At the PET-OMat-S (machine-learned potential) level, B3AlSb4 (Amm2, orthorhombic) shows a bulk modulus of 74 GPa.
At the HSE06 level, KIrSe2 (R-3m, rhombohedral) shows a bulk modulus of 63 GPa.
According to PET-OMat-S (machine-learned potential), Na2LiVH6 (Fm-3m, cubic) has a bulk modulus of 35 GPa.
According to PET-OMAD-S (machine-learned potential), Re2GaC (P6_3/mmc, hexagonal) has a bulk modulus of 269 GPa.
According to GGA-PBEsol, TiTaFeCo (F-43m, cubic) has a bulk modulus of 214 GPa.
At the r²SCAN level, TiAg8 (I4/mmm, tetragonal) shows a bulk modulus of 102 GPa.
According to MACE-MPA-0 (machine-learned potential), TiCr2Pd9 (P4/mmm) has a bulk modulus of 159 GPa.
At the optPBE-vdW level, AlSF (P-1, triclinic) shows a bulk modulus of 27 GPa.
According to PET-OMat-S (machine-learned potential), Fe5BGe2 (I4/mcm, tetragonal) has a bulk modulus of 128 GPa.
According to GGA-PBEsol, Y2Pt5P2 (P4/mmm, tetragonal) has a bulk modulus of 174 GPa.
According to PET-MAD-S 1.6 (machine-learned potential), CdHg3Zn3Se7 (R3m, rhombohedral) has a bulk modulus of 52 GPa.
At the r²SCAN level, rutile TiO2 (P4_2/mnm, tetragonal) shows a bulk modulus of 235 GPa. In experiments on TiO2 (P42/mnm), the bulk modulus is 215 GPa (rutile).
According to PET-OMat-S (machine-learned potential), W2Rh2CoAl5 (P1) (P1 order) has a bulk modulus of 170 GPa.
At the SevenNet-0 (machine-learned potential) level, Nb7Rh6 (R-3m, rhombohedral) shows a bulk modulus of 201 GPa.
According to r²SCAN, MgGeO3 (R32, rhombohedral) has a bulk modulus of 197 GPa. Measurements on MgGeO3 (ilmenite, R-3) find a bulk modulus of 195 GPa (powder, isothermal, diamond anvil cell XRD).
At the PET-OMAD-S (machine-learned potential) level, Ga5P2AsSb2 (Imm2, orthorhombic) shows a bulk modulus of 62 GPa.